Ca3Mn2O7 (space group Cmc21)
functional: r²SCAN+U
surface V_O formation energy: 2.77 eV

spinel Mn ferrite
functional: r²SCAN+U
surface V_O formation energy: 2.94 eV